formula  space group  system  functional  workfunction [eV]
Ba2Au  Fd-3m  (110) surface, 11.6 Å film  DFT-r2SCAN  2.39
La3AuAg3  Imm2  (100) surface, 5.6 Å film  vdW-DF-cx  2.59